Simulation summary

Calculations on cubic Gd$_3$Ni$_6$Si$_2$ (space group Im$\bar{3}$m) with r²SCAN yield an electron population outside the atomic regions per formula unit of 0.11. Calculations on Rb8Co3O8 (space group C2/m) with HSE06 yield a calculated energy gap of 3.08 eV. With r²SCAN, we obtain for monoclinic Ni$_3$Pt$_2$ (space group P2$_1$/m) a 3d orbital population per Ni atom (occupied states) of 8.7, a mean energy of the filled nickel 3d states measured from the Fermi level of -2.20 eV, a 5d orbital population per Pt atom (occupied states) of 9.0 and a mean energy of the filled platinum 5d states measured from the Fermi level of -3.73 eV. Calculations on monoclinic Ag$_8$GaIn$_2$ (space group C2/m) with r²SCAN yield a hyperbolic window width of 0.00 eV and an average interband ε₂ between 800 and 2500 nm of 36. With r²SCAN, we obtain for Ba14Ir3Au6 (space group P3m1) a Ba 5d PDOS at E$_F$ (states/eV/Ba atom) of 0.63, an Ir 5d PDOS at E$_F$ (states/eV/Ir atom) of 0.15 and an Au 5d PDOS at E$_F$ (states/eV/Au atom) of 0.024. With r²SCAN+rVV10, we obtain for tetragonal CaSe$_4$Sr$_3$ (space group P4/mmm) an EFG tensor eigenvalue V$_{zz}$ for Ca of -0.85 ×10²¹ V/m², an electric field gradient asymmetry η at the calcium nucleus of 0.00, an abs(C$_Q$) for Ca of 0.843 MHz and a highest NQR transition frequency for Ca of 0.181 MHz. With r²SCAN, we obtain for cubic Ba$_2$MnS$_6$Ta (space group Fm$\bar{3}$m) a D(E$_F$) of 0.35 per eV per atom. Calculations on monoclinic Cd$_3$(AsO$_4$)$_2$ (cadmium arsenate) (space group P2$_1$/c) with r²SCAN shifted to the HSE06 gap yield a long-wavelength limit of the optical refractive index n$_∞$ of 1.82, an ε$_∞$ of 3.30, a 589 nm refractive index of 1.85, a birefringence in the long-wavelength limit of 0.025, an optical birefringence at 589 nm of 0.027 and a constringence of 35. Calculations on tetragonal AgAlY$_2$ (space group P4/mmm) with r²SCAN yield a bulk modulus B of 69 GPa. Calculations on AgSbTeO6 (space group P-31c) with r²SCAN yield an average net Bader charge per Ag atom of 0.80 e, an average net Bader charge per Sb atom of 3.03 e, an average net Bader charge per Te atom of 3.36 e and an average net Bader charge per O atom of -1.20 e. With HSE06, we obtain for K3Pu(PO4)2 (space group P21/m) a calculated energy gap of 3.64 eV. With r²SCAN, we obtain for rhombohedral Ni$_2$PtSr (space group R$\bar{3}$m) an intensity reflection coefficient at 450 nm of 53 %, an intensity reflection coefficient at 550 nm of 48 %, an intensity reflection coefficient at 633 nm of 52 % and an intensity reflection coefficient at 650 nm of 53 %. With r²SCAN+rVV10, we obtain for monoclinic S$_4$SiTl$_4$ (space group Cc) a valence-band hole effective mass at an angle of 6° to the reciprocal axis c* of 0.74 m₀, a hole effective mass along the b axis of 2.8 m₀ and a hole effective mass m$_h$* at 6° from [100] of 3.9 m₀. With r²SCAN, we obtain for La12Ru6Bi (space group Im-3) a real part of the relative permittivity at 633 nm of -1.7 and an imaginary relative permittivity (2nk) at 633 nm of 22. Calculations on tetragonal AcOSbSe$_2$ (space group P4/nmm) with r²SCAN+rVV10 yield a volume per atom of 25.1 Å^3/atom. With r²SCAN+U+rVV10, we obtain for orthorhombic Cl$_8$CrNa$_5$ (space group Cmmm) a 3d orbital population per Cr atom (occupied states) of 4.4, a DOS-weighted average of E − E$_{VBM}$ over occupied Cr 3d states of -1.75 eV, a 3p orbital population per Cl atom (occupied states) of 5.6 and a DOS-weighted average of E − E$_{VBM}$ over occupied Cl 3p states of -1.26 eV. Calculations on Bi2NiTiO6 (space group P21/c) with r²SCAN+U yield an electron band mass of 1.00 m₀. Calculations on tetragonal InPaPt$_6$ (space group P4/mmm) with r²SCAN yield an interband ε$_2$ at 0.5 eV of 13, an interband ε$_2$ at 0.75 eV of 20, an interband ε$_2$ at 1 eV of 30, an interband ε$_2$ at 1.25 eV of 34, an interband ε$_2$ at 1.5 eV of 34 and an interband ε$_2$ at 2 eV of 31. Calculations on Zn2(AsO4)(OH) (space group P-1) with r²SCAN yield a 3d orbital population per Zn atom (occupied states) of 9.9, a DOS-weighted average of E − E$_{VBM}$ over occupied Zn 3d states of -3.94 eV, a 1s orbital population per H atom (occupied states) of 0.3, a DOS-weighted average of E − E$_{VBM}$ over occupied H 1s states of -5.83 eV, a 4s orbital population per As atom (occupied states) of 0.5 and a DOS-weighted average of E − E$_{VBM}$ over occupied As 4s states of -8.71 eV. Calculations on tetragonal Ba$_2$F$_{11}$RbV$_2$ (space group I4/mmm) with r²SCAN+U yield a 2p orbital population per F atom (occupied states) of 5.7 and a DOS-weighted average of E − E$_{VBM}$ over occupied F 2p states of -4.69 eV. Calculations on hexagonal LaMgSn (space group P6$_3$/mmc) with r²SCAN yield a real part of the relative permittivity at 633 nm of 3.9 and an imaginary relative permittivity (2nk) at 633 nm of 21. With r²SCAN+U, we obtain for orthorhombic FeGaMnO$_4$ (space group Imma) an effective density of states in the valence band at 300 K of 3.6e+19 cm⁻³, a spacing between the uppermost valence band and the next one of like spin of 0.02 eV and an E$_{VBM}$ − E$_{VBM}$(opposite spin) of 0.72 eV. Calculations on monoclinic F$_3$FeFr (space group C2/m) with r²SCAN+U yield a formation enthalpy of -2.71 eV per atom. Calculations on hexagonal K$_5$NaP$_2$ (space group P6$_3$/mmc) with r²SCAN+rVV10 yield an electron band mass of 0.19 m₀. Calculations on orthorhombic B$_2$Ir$_2$Pr (space group Fddd) with r²SCAN yield a ⟨V$_{Bader}$⟩(Pr) of 19.1 Å3, a ⟨V$_{Bader}$⟩(Ir) of 19.7 Å3 and a ⟨V$_{Bader}$⟩(B) of 8.6 Å3. With r²SCAN+U+rVV10, we obtain for tetragonal AgBr$_4$CoTl (space group I$\bar{4}$) a μ_Co of 2.62 Bohr magnetons and a μ_Br of 0.04 Bohr magnetons. With r²SCAN, we obtain for orthorhombic GePdTa (space group Pnma) an interband ε$_2$ at 0.5 eV of 50, an interband ε$_2$ at 0.75 eV of 32, an interband ε$_2$ at 1 eV of 23, an interband ε$_2$ at 1.25 eV of 21, an interband ε$_2$ at 1.5 eV of 25 and an interband ε$_2$ at 2 eV of 20. With r²SCAN, we obtain for tetragonal Cl$_2$Cs$_2$CuF$_4$ (space group I4/mmm) an electron density-of-states effective mass of 6.2 m₀, an effective density of states in the conduction band at 300 K of 3.9e+20 cm⁻³, an E(next same-spin CB) − E(lowest CB) of 0.45 eV, a density of states effective mass of holes of 29 m₀, an effective density of states in the valence band at 300 K of 3.9e+21 cm⁻³ and a spacing between the uppermost valence band and the next one of like spin of 0.87 eV. With r²SCAN, we obtain for tetragonal Nb$_2$Rh$_9$Ti (space group P4/mmm) a formation enthalpy of -0.61 eV per atom. With r²SCAN, we obtain for tetragonal AgGa$_4$Rh$_5$ (space group P4/mmm) a shortest Rh–Ga bond length of 2.50 Å and a shortest Rh–Ag bond length of 2.83 Å. Calculations on orthorhombic FePa$_2$Th (space group Cmcm) with r²SCAN yield an EFG tensor eigenvalue V$_{zz}$ for Th of -45.9 ×10²¹ V/m², an electric field gradient asymmetry η at the thorium nucleus of 0.38, an abs(C$_Q$) for Th of 3455 MHz, a highest NQR transition frequency for Th of 1009 MHz, an EFG tensor eigenvalue V$_{zz}$ for Fe of -5.72 ×10²¹ V/m² and an electric field gradient asymmetry η at the iron nucleus of 0.81. With r²SCAN+rVV10, we obtain for trigonal Cl$_6$KSnTb (space group P$\bar{3}$1c) an electron density-of-states effective mass of 3.1 m₀, an effective density of states in the conduction band at 300 K of 1.4e+20 cm⁻³, an energy offset of the second conduction band from the first of 0.00 eV, a hole effective mass of 21 m₀, a density of states effective mass of holes of 22 m₀ and an effective density of states in the valence band at 300 K of 2.6e+21 cm⁻³.